* Ge(100)-(2×1) with every dimer capped by one OH and one H, the OH groups aligned on one side of the row, Si atom (in SiH3; bonded to 3 H, and to O of the surface) of the adsorbed product of the step O-H* + SiH3(NiPr2) → O-SiH3* + HNiPr2, at a coverage of 0.78/nm²: HSE06 ΔSCF on r2SCAN+rVV10 geometries (remark: not checked against measurements; the product may have lower forms) Si 2p3/2 core-electron binding energy shift (ΔCEBE) relative to Si attached to 3 H and N in an isolated SiH$_3$(NiPr$_2$) molecule -0.74 eV
* Ge-doped antipolar orthorhombic Pbca ZrO$_2$ with 6.25% of the cation sites occupied by Ge, on a (001) polar-phase template at -2% epitaxial strain, in its own energetically favored orientation, one Zr$_{30}$Ge$_2$O$_{64}$ quasirandom configuration: HSE06 on r2SCAN+rVV10 geometries (remark: not checked against measurements) HOMO energy relative to the polar Pca2_1 film, anion-aligned 0.08 eV, CBO with respect to the polar Pca21 film, aligned at the anions -0.28 eV
* amorphous InGaZnO4, O atom (bonded to 2 In and 1 Ga; to 3 In and 1 Ga without the defect; 3.64 Å from the defect) at interstitial H (charge -1; as a hydroxyl; nearest metals Ga at 2.4 Å, Zn at 2.7 Å, In at 2.7 Å, Ga at 2.9 Å and Ga at 3.0 Å): r²SCAN (remark: not checked against measurements; a learned potential made the glass; metals trap two of the electrons, and in HSE06 such forms are almost never as stable as charge +1; includes a lasting rearrangement of the glass; without the cell's charged background, about 0.2 eV higher per unit of positive charge; with the core hole its sign may differ) O 1s binding energy shift without final-state effects, relative to the O average in the defect-free film -0.05 eV, initial-state ΔBE(O 1s) vs. the same atom without the defect -0.51 eV
* interstitial C impurity at the asymmetric Σ75 grain boundary (3 $\bar{4}$ 0)/(2 $\bar{1}$1 10) of bcc Mo, misorientation angle 52.2°, site ranked 72 of 140 by stability with a machine-learned interatomic potential (1 = most stable), 0.67 solute atoms/nm²: LAK + Landauer transport (remark: the same calculation in r2SCAN missed its lab check on pure metals' clean boundaries) RA_doped − RA_clean 0.013 fΩ m², RA 1.01 fΩ m², 1 − T̄ for electrons incident from the (3 $\bar{4}$ 0) grain (T̄ = mean transmission probability) 53.8 %, 1 − T̄ for electrons incident from the (2 $\bar{1}$1 10) grain (T̄ = mean transmission probability) 53.1 %, specific Landauer conductance (per unit area) 0.5287 ×10¹⁵ S/m²
* bare Cu(111), reaction [C4H9O3P]H* + Hf(NEtMe)4 → [C4H9O3P]Hf(NEtMe)3* + HNEtMe (Hf(NEtMe)4 = tetrakis(ethylmethylamido)hafnium) at a full inhibitor layer of butylphosphonic acid (bound by BuPO3H2 → PC4H10O3* + ½ H2; 5.4 per nm²), less one molecule per cell,, 1.48 nm² cell: optB88-vdW//r2SCAN+rVV10 (remark: not checked against measurements; a chelated product may be lower; a product has no bond to the surface, and might desorb; the reference layer relaxed to a lower form) adsorbed-product state energy with respect to the isolated reactants -0.53 eV
* gas-phase dissociative ionization e⁻ + Sc(OMe)3 → Sc(OMe)2 + OCH3⁺ (rearranged) + 2 e⁻: r2SCAN-D4//ωB97X-D3(BJ) (remark: not checked against measurements) thermochemical threshold E$_{th}$(0 K) 12.12 eV
* the reaction Ti(NH2)Cl2* → Ti(NH)Cl2* + H* on N/Ti-terminated TiN(100): optB88-vdW//rev-vdW-DF2 (remark: this method puts whole depositions too far uphill) reaction energy relative to isolated adsorbed species, without coadsorbate interactions 0.33 eV
* In_Ta substitutional defect in amorphous Ru$_{50}$Ta$_{50}$, mean of the per-site values: PBEsol on r2SCAN geometries (remark: not checked against measurements; a learned potential made the glass; only 2 sites gave a value; sites were chosen for an easy hop of the host's atom) attractive interaction energy with a neighbouring Ta vacancy (negative if repulsive) 0.19 eV, energy barrier for hopping into an adjacent Ta vacancy 0.25 eV
* interstitial O in amorphous In-Ga-Zn oxide (In:Ga:Zn = 1:3:2), charge -1, with O bonded to Zn at 1.93 Å, Zn at 2.12 Å, In at 2.18 Å, Ga at 2.27 Å: r²SCAN (remark: a learned potential made the glass) q$_{Bader}$ of that O -1.13 e
* pristine NiAl(110), C atom (bonded to 3 H and Si; one of 2 alike) of intact adsorbed SiMe2(NMe2)2, at a coverage of 1.08/nm²: r2SCAN ΔSCF on r2SCAN+rVV10 geometries (remark: its lab check passed, but had no case like this; the hole is probably overscreened in this small cell) C 1s core-level binding energy relative to E$_F$ (calibrated against one experimental peak) 284.99 eV
* Si(111), with one H on each top Si atom, etch step (*Si)Ge(OH)3 + HF(g) + H2O(g) → *SiH + GeF(OH)3(g) + H2O(g) (HF breaking the last Ge-Si back bond, with H2O as the proton's relay), 1.15 nm² cell: transition-state theory on RPBE//r2SCAN+rVV10 (remark: r2SCAN+rVV10 missed its lab check on barriers) log10 of the rate coefficient in s⁻¹ for crossing the activation barrier from the adsorbed state, 25 °C -31.7, log10 of the rate coefficient in s⁻¹ for crossing the activation barrier from the adsorbed state, 250 °C -13.1, log10 of the rate coefficient in s⁻¹ for crossing the activation barrier from the adsorbed state, 600 °C -3.2
* La$_5$Ru$_3$Al$_2$ (I2$_1$3), geometry optimized at the r²SCAN level: r2SCAN+SOC ρλ at constant λ 31.6 ×10⁻¹⁶ Ω m²
* amorphous In-Ga-Zn-O (In:Ga:Zn = 1:1:2), O atom (bonded to 2 Ga and 1 Zn at 1.85 to 2.08 Å), defect-free quenched configuration #6: r2SCAN with semicore states (remark: such values missed their lab check; a learned potential made the glass) ¹⁷O C_Q -4.07 MHz
* carbon-depositing step CNH* → NH* + C* on mixed nickel/silicon-terminated NiSi(111): r2SCAN+rVV10//rev-vdW-DF2 (remark: the same calculation in rev-vdW-DF2 missed its lab check) reaction barrier measured from the adsorbed reactant 1.42 eV
* layered hexagonal AlN doped with 16.7 cat% In, held flat, lattice-matched in plane to wurtzite (0001), biaxially strained by -1%, one SQS supercell (Al$_{40}$In$_8$N$_{48}$): r²SCAN (remark: not checked against measurements) energy relative to the wurtzite film 582.8 meV per formula unit
* Ti vacancy on Al-terminated D022 Al3Ti(110), without reconstruction, thermodynamically most stable termination: RPBE (remark: the same calculation in r2SCAN missed its lab check on pure metals' adatoms; its lowest form is Al vacancy plus Al on Ti's site; a lower path may exist; uses lower magnetic states in which it wasn't relaxed) migration barrier parallel to [$\bar{1}$10] 3.22 eV, E$_a$ of diffusion ∥ [$\bar{1}$10], formation energy included, stoichiometric crystal at 300 °C 4.78 eV, migration barrier along [$\bar{1}$10] relative to the lowest metastable state on the path 3.21 eV, E$_m$ (⊥ [$\bar{1}$10]) 3.22 eV, effective diffusion barrier across [$\bar{1}$10], formation energy plus migration barrier, stoichiometric crystal at 300 °C 4.78 eV, energy barrier for migration transverse to [$\bar{1}$10] from the lowest metastable minimum on the path 3.21 eV